compound	space group	system	theory	remark	result	expt.
Pb3NAs	Pnma	-	PET-OMat-S (machine-learned potential)	doubtful: it relaxed to a cell whose proportions differ from the given one's by over 8%	bulk modulus 54 GPa	-
V8Cr2O15F5	Amm2	-	r²SCAN	-	magnetic moment 0.57 μB per atom	-
Fe2CoNi	P4/mmm	-	EAM (force field)	-	volume 11.5 Å³ per atom	-
LiAlSe2	R-3m	-	PET-OMat-S (machine-learned potential)	-	shear modulus (Hill average) 28.79 GPa; Young's modulus (Hill average) 71.92 GPa; elastic constant C11 118.6 GPa; elastic constant C12 34.27 GPa; elastic constant C13 18.20 GPa; elastic constant C33 70.42 GPa	-
ordered GaSe0.25S0.75	P3m1	-0.8% isotropic strain within the (0001) plane	PBE+D3	-	hole mass (harmonic mean over directions) 0.369 m_e	-
Ba2VGaO5	Ima2	-	PBE+U	-	lattice constant a 15.87 Å; lattice constant b 5.934 Å; lattice constant c 5.803 Å	-
ordered Si0.5Ge0.25Sn0.25	P3m1	-	r²SCAN	-	lattice constant a 4.074 Å; lattice constant c 13.46 Å; density 4.250 g/cm³; mean distance to the nearest neighbour 2.469 Å; shortest distance from Ge to its first shell of neighbours 2.444 Å; longest distance from Ge to its first shell of neighbours 2.562 Å	-
ScB2N3	C2/m	-	PET-OMat-S (machine-learned potential)	-	formation energy -0.99 eV per atom	-
FeNiO3	R-3	-1% isotropic strain within the (10-10) plane	PBE	-	volume 9.0 Å³ per atom	-
wurtzite gallium(III) arsenide	P63mc	-	PBEsol	-	bulk modulus 70 GPa	GaAs (phase not stated): bulk modulus = 78.4 GPa (single crystal, 77.4 K, from single-crystal elastic constants)
Hf8C3N3	C2/m	C2/m ordered phase, 67% dissimilar pairs	r²SCAN	-	volume 13.6 Å³ per atom	-
wurtzite lithium chloride	-	-	r²SCAN	-	calculated smallest direct gap 6.768 eV	LiCl (NaCl structure, Fm-3m): band gap = 9.4 eV